1. Sc4Pd2AgZn intermetallic (R-3m): r²SCAN electrons per atom (filled shells, Sc 3d) 1.9, band centre from the Fermi level (filled shells, Sc 3d) -1.95 eV, electrons per atom (filled shells, Pd 4d) 9.3, band centre from the Fermi level (filled shells, Pd 4d) -3.53 eV, electrons per atom (filled shells, Ag 4d) 9.7, band centre from the Fermi level (filled shells, Ag 4d) -5.60 eV
2. Ni15Cu4Zn intermetallic (P4/mmm): r²SCAN mean Bader charge (Ni) -0.03 e, mean Bader charge (Cu) 0.05 e, mean Bader charge (Zn) 0.32 e
3. rubidium ytterbium gallium telluride RbYbGaTe3 (Cmcm): r2SCAN+rVV10 site moments (Yb) 0.22 μB
4. Sr2Zn3Al2 intermetallic (C2/m): r²SCAN shear modulus 25.0 GPa, Young's modulus 63.5 GPa, Poisson ratio 0.27, density 4.41 g/cm³, hydrostatic bulk modulus 45.6 GPa, universal anisotropy index 1.3
5. potassium palladium protactinium selenide KPdPaSe3 (Cmcm): r2SCAN+rVV10 nearest neighbours (Pd–Se) 2.53 Å, nearest neighbours (Pa–Se) 2.81 Å, nearest neighbours (K–Se) 3.27 Å
6. calcium copper chloride CaCuCl3 (C2/c): r2SCAN+rVV10 mean Bader charge (Ca) 1.59 e, mean Bader charge (Cu) 0.61 e, mean Bader charge (Cl) -0.74 e
7. Sc5IrGa4 intermetallic (P4/mmm): r²SCAN electrons per atom (filled shells, Sc 3d) 1.9, band centre from the Fermi level (filled shells, Sc 3d) -2.26 eV, electrons per atom (filled shells, Ir 5d) 8.1, band centre from the Fermi level (filled shells, Ir 5d) -3.16 eV, electrons per atom (filled shells, Ga 4s) 1.2, band centre from the Fermi level (filled shells, Ga 4s) -6.80 eV
8. Cu5AuAl2 intermetallic (Pbam): r²SCAN unscreened plasma energy of free electrons 8.11 eV, least unscreened plasma energy over polarisations 8.03 eV, lowest plasmon 16.20 eV, plasmonic quality −ε1/ε2 at 633 nm 1.5, sunlight absorbed by an opaque piece 23 %, daylight through a 10 nm film 42 %
9. Ni2In-type Cu2In: r²SCAN plasma frequency 7.41 eV, rms Fermi velocity 13.4 ×10⁵ m/s, resistivity times mean free path 12.1 ×10⁻¹⁶ Ω m², lowest plasma frequency 6.16 eV, highest plasma frequency 7.96 eV, resistivity times mean free path along best axis 10.6 ×10⁻¹⁶ Ω m²
10. yttrium scandium sulfide Y3Sc4S8 (C2/m): r²SCAN interband ε2 (3 eV) 0.88, interband ε2 (5 eV) 5.4
11. NiAsO4·H2O (C2/c): r2SCAN+U net moment 0.00 μB/atom
12. calcium vanadium sulfide CaV4S8 (Cm): r²SCAN electrons per atom (filled shells, V 3d) 3.7, band centre from the valence band top (filled shells, V 3d) -2.46 eV, electrons per atom (filled shells, S 3p) 4.7, band centre from the valence band top (filled shells, S 3p) -3.31 eV
13. Ti2NiPdCu2In2 (P-4m2): r²SCAN nearest neighbours (Ti–Cu) 2.65 Å, nearest neighbours (Ti–Ni) 2.65 Å, nearest neighbours (Cu–In) 2.66 Å, nearest neighbours (Ni–In) 2.66 Å, nearest neighbours (Pd–In) 2.72 Å
14. magnesium indium nitride Mg6In2N (P4/mmm): r²SCAN nearest neighbours (Mg–N) 2.11 Å, nearest neighbours (Mg–In) 3.03 Å
15. strontium rhodium antimonide SrRh5Sb3 (Cmcm): r²SCAN volume 20.1 Å³/atom
16. MgNb4Pt5 intermetallic (P4/mmm): r²SCAN states at Fermi level with spin-orbit coupling 0.42 per eV per atom, cohesive energy with spin-orbit coupling 6.02 eV/atom
17. SrNi2GeAs (I4mm): r²SCAN states at the Fermi level per eV per atom of its element (Sr 4d) 0.43, states at the Fermi level per eV per atom of its element (Ni 3d) 0.79, states at the Fermi level per eV per atom of its element (Ge 4s) 0.043, states at the Fermi level per eV per atom of its element (Ge 4p) 0.41, states at the Fermi level per eV per atom of its element (As 4s) 0.039, states at the Fermi level per eV per atom of its element (As 4p) 0.43
18. Lu5In3 intermetallic (P63/mcm): r²SCAN states at the Fermi level 1.02 per eV per atom
19. Ag3TeSe2 (C2/m): r2SCAN+rVV10 electrons per atom (filled shells, Se 4p) 4.6, band centre from the Fermi level (filled shells, Se 4p) -3.09 eV
20. RbIBr2 (P63/mmc): r2SCAN+SOC valence spin splitting 0.00 meV, valence spin splitting coefficient α 0.00 eV Å, conduction spin splitting 0.00 meV, conduction spin splitting coefficient α 0.00 eV Å
21. Pd6AuBi2 intermetallic (C2/m): r²SCAN interband ε2 (0.5 eV) 93, interband ε2 (0.75 eV) 50, interband ε2 (1 eV) 36, interband ε2 (1.25 eV) 30, interband ε2 (1.5 eV) 25, interband ε2 (2 eV) 18
22. IO3 (P-1): r2SCAN+rVV10 volume 13.4 Å³/atom
23. Fe3Cr2Ti(PO4)6 (P1): r2SCAN+U bulk over shear modulus 2.96, longitudinal sound speed 7.67 km/s, transverse sound speed 3.70 km/s, mean sound speed 4.16 km/s, Debye temperature 541 K, minimum lattice thermal conductivity 1.6 W/(m K)
24. RbIF4 (C2/c): r²SCAN volume 19.9 Å³/atom